Computed values

breaking of the Si-N bond by OH⁻(aq) in SiN_x modeled as the cluster Si(OH)3-NHSiH3, associative pathway, 6 additional explicit waters, etchant concentration 1 mol/L / ωB97M-V/SMD//B3LYP-D4 (remark: this method missed its lab check; ωB97M-V's Si-N barriers are far below those from measured etch rates) / effective activation Gibbs energy at 25 °C (maximum rise above the lowest preceding minimum, reactants included): 63.6 kJ/mol / lg(k/s⁻¹) per bond from Eyring theory at 25 °C and c(etchant) = 1 mol/L: 1.7 / common logarithm of the per-bond second-order rate constant k2 in L mol⁻¹ s⁻¹ (Eyring theory, 25 °C, infinite dilution): 5.4
gas-phase dissociative electron attachment e⁻ + Ru(vtms)(CO)3 → Ru(vtms)(CO)2⁻ + CO, vtms: vinyltrimethylsilane / ωB97M-V//ωB97X-D3(BJ) (remark: not checked against measurements) / thermochemical reaction threshold ΔE(0 K): -0.16 eV
Pd2Si [P-62m], vacancy-mediated W diffusion, substitutional on the Pd site, paired with a Pd vacancy, chemical potentials limited by the elemental phases or spontaneous vacancy formation, competing compounds neglected / DFT-r2SCAN (remark: this method missed its lab check; diffusion in real samples may be far faster) / Q with thermal equilibrium vacancies (Pd-rich limit): 2.96 eV / Q with thermal equilibrium vacancies (Si-rich limit): 1.92 eV
wurtzite AlN, defect pair of a Zn-on-Al substitution and a H interstitial defect (Zn_Al–H_i), charge -1, spin 1/2, about Cs symmetry, nucleus: Zn with 4 N at 2.01 to 2.04 Å, part of the defect, 2.37 Å from the atom with the most spin / DFT-HSE06 (remark: this charge is never the stable one) / ⁶⁷Zn electric quadrupole coupling e²qQ/h: -3.33 MHz / asymmetry of the EFG tensor: 0.02 / site spin magnetisation (Voronoi-cell integration): 0.000 electrons / atomic s spin population ρs (PAW sphere): 0.001 electrons / local p-channel spin population (PAW-sphere projection): -0.001 electrons
NH-decorated O vacancy near the interface of monoclinic HfO2(001) on an amorphous SiO2 layer, a-SiO2 side of interface 1, d = 2.0 Å / TASK (remark: one site in one model; shallow levels aren't counted; includes a wider rearrangement of the stack; a more oxidized form may be more stable) / q_stable at EF = E_VBM of monoclinic HfO2: 4 e / lowest-formation-energy charge state for EF at the conduction band edge of m-HfO2: 0.00 e
TiAl [P4/mmm], free-standing [100] NW (diameter 1.01 nm), indexed on the four-atom cell, periodic unit of 20 atoms (Al10Ti10), 300 K, current along the nanowire / RPBE on rescaled r²SCAN geometries (remark: not checked against measurements) / ballistic conductance: 3.28 G₀ / ballistic conductance per unit area: 0.307 ×10¹⁵ S/m² / ballistic conductance per unit area relative to bulk: 0.362 / conductivity relative to bulk at the same constant relaxation time: 0.139 / percentage of ballistic conductance carried by majority-spin electrons: 62 %
Br/Si(001)-(2×1), neutral Sb atom on Si's site, A = 2.36 nm² per surface cell / r²SCAN+rVV10 / d_avg of the Sb–host bonds with Sb in atomic layer 6: 2.56 Å / d̄(Sb–host), ninth layer: 2.55 Å / d̄(Sb–host), top layer, without the site's Br: 2.63 Å
ordered Ga0.25Al0.75P [P-43m], Sb-on-Al substitution (SbAl), atomically ordered alloy, each species in equilibrium with its pure elemental phase / rev-vdW-DF2 with HSE06 band edges (remark: not checked against measurements) / formation energy for EF in the middle of the band gap: 3.03 eV / favoured charge state with the Fermi energy at the middle of the band gap: 1 e
gaseous PMe2(NEt2), name: (diethylamino)dimethylphosphine / CCSD(T)//ωB97X-D3(BJ) (remark: not checked against measurements) / vertical ionization energy: 8.03 eV / adiabatic ionization energy (AIE): 7.07 eV
amorphous In-Ga-Zn oxide (In:Ga:Zn = 5:1:6), Zn atom (with a share of the trapped electrons; neighbours O at 1.97, 1.98 and 2.06 Å; nearest metal In at 2.60 Å; 1.74 Å from the defect) at an O vacancy (charge 0; the missing O was bonded to 1 In and 2 Zn; nearest metals In at 1.3 Å, Zn at 1.7 Å, Zn at 2.7 Å, Zn at 2.8 Å and Zn at 3.2 Å) / r²SCAN ΔSCF (remark: not checked against measurements; a learned potential made the glass; includes a lasting rearrangement of the glass) / zinc 2p core-level binding energy minus its mean value in the film without defects: 0.15 eV
bare monoclinic HfO2(-111), reaction SiH4 → SiH3* + H* (dissociative adsorption), 1.31 nm² cell / RPBE//r²SCAN+rVV10 (remark: r2SCAN+rVV10 missed its lab check on barriers; a higher saddle may lie on the way) / Ea (from the adsorbed state): 0.17 eV / TS energy relative to isolated reactants: 0.47 eV / barrier ΔE‡ to the back reaction: 0.20 eV / overall energy barrier (largest rise from any state to a subsequent one): 0.47 eV
parallel-plate capacitor of wurtzite-type Al0.67Sc0.33N(0001) with both Mo(110) plates grounded, 8 cation planes thick, ordered alloy with zigzag chains of the rarer cation, bcc Mo strained to fit the film, abrupt single-domain model, polarized from bottom to top, with one N vacancy in the layer of cation plane 7 from the bottom, one per 83 Å², neutral cell / PBEsol with a finer k-mesh on r²SCAN+rVV10 geometries (remark: not checked against measurements; includes a slide or shear of the stack) / E_f(vacancy) (vs. N2 at 0 K, uncorrected): 3.93 eV